| compound | case | theory | remark | result |
|---|---|---|---|---|
| gaseous BMe(AsH3) | name: (arsine)(methyl)boron | binary-encounter-Bethe (BEB) theory on Hartree-Fock orbitals with an ωB97M-V threshold | this method missed its lab check; a ground state's spin is unsure | peak value of the total electron ionisation cross-section Q_ion 10.9 Å² |
| amorphous mixed oxide of indium, gallium and zinc in the atomic proportions 2:3:1 | O atom (bonded to 2 In and 2 Ga; 2.60 Å from the defect) at an O vacancy holding two H (charge 0; as two H on metals; the missing O was bonded to 1 In and 2 Ga; nearest metals Ga at 1.8 Å, In at 2.2 Å, Ga at 2.4 Å, Ga at 3.4 Å and Ga at 3.8 Å) | LAK on r2SCAN geometries | such values missed their lab check; a learned potential made the glass | ¹⁷O QCC (C_Q) 2.22 MHz |
| amorphous In₂O₃ | O atom (bonded to 4 In; 3.37 Å from the defect) at an O vacancy holding one H (charge +1; as H on metal; the missing O was bonded to 4 In; nearest metals In at 2.0 Å, In at 2.4 Å, In at 2.5 Å, In at 2.6 Å and In at 3.4 Å) | r²SCAN | such values missed their lab check; a learned potential made the glass; the sign means little, as η is near 1 | ¹⁷O QCC (C_Q) -1.26 MHz; EFG asymmetry parameter η 0.93 |
| bare monoclinic HfO2(001) | surface Hf atom (bonded to 5 O and H, and to 2 C of the adsorbate; 0.8 Å below the adsorbate-free surface's top heavy atom) beside intact adsorbed ZnEt2, coverage 0.95 per nm² | r2SCAN on r2SCAN+rVV10 geometries | the surface is metastable, as it has a lower form | initial-state Bader charge of Hf (no core hole) 2.58 e; QTAIM charge of Hf in the presence of the core hole, including the hole's charge 2.66 e |
| amorphous mixed oxide of indium, gallium and zinc in the atomic proportions 3:1:1 | H atom (neighbours Zn at 1.74 Å (which has 3 O), In at 1.93 Å (5 O); nearest O at 2.46 and 2.49 Å) at an O vacancy holding one H (charge 0; as H on metal; the missing O was bonded to 2 In and 1 Zn; nearest metals In at 1.9 Å, Zn at 2.0 Å, In at 2.5 Å, Ga at 3.3 Å and In at 3.5 Å) | r²SCAN | a learned potential made the glass; it may ionize in a larger cell; this form is never the stable one in HSE06 | s-like net spin within the atom's PAW radius 0.021 electrons |
| the transition state of the gas-phase ligand exchange Pt(CH3)2(cod) + GeH4 → PtH(CH3)(cod) + GeH3CH3 | singlet path, step 1 of 2; cod: 1,5-cyclooctadiene | ωB97X-D3(BJ) | - | scissile Pt–C bond distance 2.15 Å; Pt–C Mayer BO (bond cleaved in the reaction) 0.86; scissile Ge–H bond distance 1.66 Å; Ge–H Mayer BO (bond cleaved in the reaction) 0.67; Pt–H distance (bond formed in the reaction) 1.78 Å; Mayer bond order of the Pt–H bond formed in the reaction 0.26 |
| amorphous mixed oxide of indium, gallium and zinc in the atomic proportions 1:4:1 | O atom (of a hydroxyl; neighbours Ga at 1.97 Å (which has 5 O), In at 2.15 Å (6 O), Zn at 2.21 Å (5 O); H at 0.997 Å; 1.0 Å from the defect) at interstitial H (charge +1; as a hydroxyl; nearest metals Zn at 2.5 Å, Ga at 2.6 Å, In at 2.6 Å, Ga at 2.8 Å and Ga at 2.8 Å), 1 eV line broadening, absolute energy scale set by the measured peak of ZnO | LAK with a full core hole on r2SCAN geometries | not checked against measurements; a learned potential made the glass; includes a lasting rearrangement of the glass | peak absorption cross section at the oxygen K edge (1st peak out of 2) 1.71 Mb; σ_peak (O K-edge, 2nd of 2 peaks) 0.33 Mb |
| rutile TiO₂ | Re_Ti, μ_tot(q = +2) = 1 μB, μ_tot(q = +1) = 2 μB, q = +1 in a metastable atomic configuration | HISS | depends on the cell's size; the host also self-traps holes; such values missed their lab check | emission linewidth at 0 K for hole capture by the +1 charge state 0.54 eV |